We ran PBEsol on HSE06 geometries on a C_O-Ga_Zr pair in baddeleyite (ZrO₂) (charge +2, spin 1/2, on the O site with 3 Zr at a mean 2.09 Å, about C1 symmetry, nucleus: Zr with 7 O at 2.05 to 2.28 Å, 3.11 Å from the atom with the most spin) (remark: the isotropic part is numerically unsure by about 3 MHz; the isotropic part lacks core polarization) and found that its isotropic hyperfine parameter a for zirconium-91 is -11.9 MHz.